Cs (Fm-3m)
functional: DFT (PBE)
unit-cell parameter a: 7.775 Å